Simulation summary

| compound | space group | theory | volume [Å³/atom] |
|---|---|---|---|
| antiperovskite Y3TlC | Pm-3m | PET-OMat-S (machine-learned potential) | 23.8 |